At the HSE06 level, Li2VBiO6 (R3) (on the lattice of Li2NbBiO6) shows a calculated minimum direct energy gap of 2.423 eV. At the PBE level, Cd4S3Se (P3m1) (at 8 GPa) shows a calculated minimum direct energy gap of 0.984 eV. According to PBE, TiHfO4 (Cmmm) has a calculated minimum direct energy gap of 2.292 eV. At the HSE06@PBE level, InAlPAs (No. 25) shows a calculated minimum direct energy gap of 1.822 eV. At the HSE06@PBE level, ordered Cd0.5Zn0.5Te (No. 156) shows a calculated minimum direct energy gap of 1.460 eV. According to PBE+D3(BJ), BaAg2S2 (No. 164) (-1.5% equibiaxial strain in (10-10)) has a calculated minimum direct energy gap of 0.925 eV. At the PBE level, SnSi5C6 (No. 146) shows a calculated minimum direct energy gap of 2.669 eV. According to GW (G₀W₀@PBE), cuprite (cuprous oxide) has a calculated minimum direct energy gap of 1.295 eV. Experiment gives it a band gap of 2.1 eV (direct).